{"formula": "orthorhombic BaV2O6", "sg": "No. 21", "xc": "HSE06, of the electrons alone, at long wavelengths", "optical anisotropy Δn": 0.070, "refractive index (RI)": 1.834}
{"formula": "monoclinic LaMoO4", "sg": "No. 15", "xc": "HSE06, on the structure from r²SCAN+U, of the electrons alone, at long wavelengths", "optical anisotropy Δn": 0.124, "refractive index (RI)": 2.150}
{"formula": "trigonal Tl4V2O7", "sg": "No. 164", "xc": "HSE06, of the electrons alone, at long wavelengths", "optical anisotropy Δn": 0.148, "refractive index (RI)": 2.129}
{"formula": "ZrSiO4", "sg": "I41/amd", "xc": "r²SCAN, of the electrons alone, at long wavelengths", "optical anisotropy Δn": 0.052, "refractive index (RI)": 1.969, "experiment": "size of the birefringence 0.059 (zircon, at 589 nm, high type), refractive index 1.94 (zircon, single crystal, at 589 nm)"}
{"formula": "rhombohedral Zn2Ga2O5", "sg": "No. 160", "xc": "r²SCAN, of the electrons alone, at long wavelengths", "optical anisotropy Δn": 0.008, "refractive index (RI)": 2.017}
{"formula": "monoclinic Hg3Mo2O9", "sg": "No. 11", "xc": "HSE06, of the electrons alone, at long wavelengths", "optical anisotropy Δn": 0.250, "refractive index (RI)": 1.747}